Calculated properties

crystal  symmetry  system  method  average DOS within approximately ±0.2 eV of the Fermi level [states/eV per atom]
Ti2NbAl5  I4/mmm  +4.5% shear strain between [100] and [001]  BEEF-vdW  0.636